Simulation summary

Q: What does DFT-r2SCAN give for Ca2MgGeN (P4/mmm)?
A: The permittivity at 633 nm (ε1) is 7.2 and the permittivity at 633 nm (ε2) is 2.6.

Task: estimate the DFT-r2SCAN result for TbB6 (Pm-3m).
Answer: permittivity at 633 nm (ε1) 0.03 and permittivity at 633 nm (ε2) 0.96

Task: estimate the DFT-r2SCAN result for MgGa12 (Im-3).
Answer: permittivity at 633 nm (ε1) -52 and permittivity at 633 nm (ε2) 19

Task: estimate the DFT-r2SCAN result for Y2MgAu4Si3 (P-4m2).
Answer: permittivity at 633 nm (ε1) 3.1 and permittivity at 633 nm (ε2) 15

Q: What does DFT-r2SCAN give for Rb2PaO4 (I4/mmm)?
A: The permittivity at 633 nm (ε1) is 4.3 and the permittivity at 633 nm (ε2) is 1.1.

Task: estimate the DFT-r2SCAN result for Y6Zn5Ge (Cmmm).
Answer: permittivity at 633 nm (ε1) 1.7 and permittivity at 633 nm (ε2) 22

Task: estimate the DFT-r2SCAN result for SnNbS2 (P-6m2).
Answer: permittivity at 633 nm (ε1) 2.9 and permittivity at 633 nm (ε2) 14

Task: estimate the DFT-r2SCAN result for Sr2Mg3InSn4 (P-4m2).
Answer: permittivity at 633 nm (ε1) 10 and permittivity at 633 nm (ε2) 24

Q: What does DFT-r2SCAN give for Hf4C2AsTe (P-6m2)?
A: The permittivity at 633 nm (ε1) is 0.50 and the permittivity at 633 nm (ε2) is 17.

Q: What does DFT-r2SCAN give for CaPd3Bi2 (C2/m)?
A: The permittivity at 633 nm (ε1) is -2.7 and the permittivity at 633 nm (ε2) is 14.

Task: estimate the DFT-r2SCAN result for La2Zn6Ge3 (P-62m).
Answer: permittivity at 633 nm (ε1) 15 and permittivity at 633 nm (ε2) 36

Q: What does DFT-r2SCAN give for CeMoN3 (Pnma)?
A: The permittivity at 633 nm (ε1) is 8.2 and the permittivity at 633 nm (ε2) is 16.

Q: What does DFT-r2SCAN give for Ca3Au2Sn3 (Cmcm)?
A: The permittivity at 633 nm (ε1) is 4.9 and the permittivity at 633 nm (ε2) is 21.

Q: What does r2SCAN+rVV10 give for PbSe (Pm-3m)?
A: The permittivity at 633 nm (ε1) is 21 and the permittivity at 633 nm (ε2) is 10.

Q: What does DFT-r2SCAN give for CaLa2YRu (P4/mmm)?
A: The permittivity at 633 nm (ε1) is -3.3 and the permittivity at 633 nm (ε2) is 14.

Q: What does DFT-r2SCAN give for Sc2Ni3CuSi4 (P-4m2)?
A: The permittivity at 633 nm (ε1) is 3.8 and the permittivity at 633 nm (ε2) is 11.